{"formula": "LaAu2Zn4", "sg": "Cmmm, orthorhombic", "xc": "r2SCAN", "interband ε2 (0.5 eV)": 52, "interband ε2 (0.75 eV)": 37, "interband ε2 (1 eV)": 37, "interband ε2 (1.25 eV)": 27, "interband ε2 (1.5 eV)": 24, "interband ε2 (2 eV)": 20}
{"formula": "Y3Mg3PtZn2", "sg": "P-62m, hexagonal", "xc": "r2SCAN", "interband ε2 (3 eV)": 7.7, "interband ε2 (5 eV)": 8.0}
{"formula": "NbVNi", "sg": "Amm2, orthorhombic", "xc": "r2SCAN", "interband ε2 (0.5 eV)": 127, "interband ε2 (0.75 eV)": 79, "interband ε2 (1 eV)": 61, "interband ε2 (1.25 eV)": 46, "interband ε2 (1.5 eV)": 46, "interband ε2 (2 eV)": 30}
{"formula": "Mg5NiAg2", "sg": "Pbam", "xc": "r2SCAN", "interband ε2 (3 eV)": 7.2, "interband ε2 (5 eV)": 2.0}
{"formula": "SrAuIn", "sg": "Pnma", "xc": "r2SCAN", "interband ε2 (0.5 eV)": 48, "interband ε2 (0.75 eV)": 48, "interband ε2 (1 eV)": 38, "interband ε2 (1.25 eV)": 29, "interband ε2 (1.5 eV)": 19, "interband ε2 (2 eV)": 17}
{"formula": "Ca3Ag2Al7", "sg": "R-3m", "xc": "r2SCAN", "interband ε2 (0.5 eV)": 80, "interband ε2 (0.75 eV)": 44, "interband ε2 (1 eV)": 32, "interband ε2 (1.25 eV)": 24, "interband ε2 (1.5 eV)": 22, "interband ε2 (2 eV)": 21}
{"formula": "ordered YIn0.8Ga0.2", "sg": "P4/mmm, tetragonal", "xc": "r2SCAN", "interband ε2 (3 eV)": 12, "interband ε2 (5 eV)": 5.7}
{"formula": "Y2Ir3PdGa4", "sg": "P-4m2, tetragonal", "xc": "r2SCAN", "interband ε2 (0.5 eV)": 86, "interband ε2 (0.75 eV)": 48, "interband ε2 (1 eV)": 38, "interband ε2 (1.25 eV)": 24, "interband ε2 (1.5 eV)": 20, "interband ε2 (2 eV)": 17}
{"formula": "CaCuIn3", "sg": "I4mm, tetragonal", "xc": "r2SCAN", "interband ε2 (0.5 eV)": 23, "interband ε2 (0.75 eV)": 21, "interband ε2 (1 eV)": 16, "interband ε2 (1.25 eV)": 15, "interband ε2 (1.5 eV)": 19, "interband ε2 (2 eV)": 24}
{"formula": "Ti4InSiN2", "sg": "P-6m2", "xc": "r2SCAN", "interband ε2 (0.5 eV)": 68, "interband ε2 (0.75 eV)": 51, "interband ε2 (1 eV)": 34, "interband ε2 (1.25 eV)": 25, "interband ε2 (1.5 eV)": 21, "interband ε2 (2 eV)": 22}
{"formula": "LaCuZn", "sg": "Pnma", "xc": "r2SCAN", "interband ε2 (0.5 eV)": 118, "interband ε2 (0.75 eV)": 73, "interband ε2 (1 eV)": 49, "interband ε2 (1.25 eV)": 30, "interband ε2 (1.5 eV)": 21, "interband ε2 (2 eV)": 16}
{"formula": "Rh3AgZn4", "sg": "P4/mmm", "xc": "r2SCAN", "interband ε2 (0.5 eV)": 27, "interband ε2 (0.75 eV)": 25, "interband ε2 (1 eV)": 25, "interband ε2 (1.25 eV)": 24, "interband ε2 (1.5 eV)": 23, "interband ε2 (2 eV)": 17}